Computed values

HSE06 on r²SCAN geometries run on amorphous InGaZnO4 (cooled at 270 K/ps), O atom (bonded to 3 In and 1 Zn; 3.37 Å from the defect) at an O vacancy holding two H (charge 0; as two H on metals; the missing O was bonded to 2 In and 2 Zn; nearest metals Zn at 1.8 Å, Zn at 2.0 Å, In at 2.2 Å, Ga at 3.4 Å and Ga at 3.5 Å) (remark: such values missed their lab check; a learned potential made the glass; includes a lasting rearrangement of the glass) finished: quadrupole coupling C_Q of ¹⁷O = -2.52 MHz